Computed values

AlSb (F-43m), recoiling Sb atom, bonded to 4 Al, 144-atom cell at 0 K, kicked about 3° off [-1-1-1], 3° from pointing at a bonded neighbour, on a line that passes 0.1 Å from the Al atom 2.7 Å ahead, one trajectory after a recoil of 10.9 eV by HSE06 on r²SCAN geometries (remark: not checked against measurements) -> trajectory's peak potential energy above that of the defect-free crystal 9.55 eV
amorphous In-Zn mixed oxide with a molar In-to-Zn ratio of 1:5, O atom (bonded to 4 Zn; 3.49 Å from the defect) at an O vacancy (charge 0; the missing O was bonded to 1 In and 3 Zn; nearest metals Zn at 1.5 Å, Zn at 2.0 Å, Zn at 2.4 Å, In at 2.5 Å and Zn at 3.1 Å) by r2SCAN (remark: such values missed their lab check; a learned potential made the glass) -> C_Q (e²qQ/h) of ¹⁷O -2.20 MHz, electric field gradient asymmetry parameter 0.06